{"compound": "rhombohedral Al3BeAs3Te", "space_group": "R3m", "method": "DD-r2SCANH with spin-orbit coupling", "DD-r²SCANH direct–fundamental gap difference E_g,dir − E_g [eV]": 0.60}
{"compound": "(110)-oriented cubic Fe4MnY surface", "space_group": "F-43m", "method": "r2SCAN", "workfunction [eV]": 3.6}